Simulation summary

| Crystal | Case | Theory | Remark | Isotropic hyperfine parameter a(⁹³Nb) [MHz] |
|---|---|---|---|---|
| baddeleyite (ZrO$_{2}$) | Cl substituting for O adjacent to Nb substituting for Zr, charge -1, spin 1/2, on the O site with 3 Zr at a mean 2.09 Å, about C1 symmetry, nucleus: Nb with 6 O at 2.12 to 2.34 Å and 1 Cl at 2.39 Å, part of the defect and with the most spin | r2SCAN on HSE06 geometries | transition-metal guests' couplings missed their lab check; much of the isotropic part may be the PAW potential's error; the PAW potential put a test molecule's isotropic part far off; the orbital term is left out, and may be large; in a test radical the isotropic part was over 25% off the all-electron value | -307 |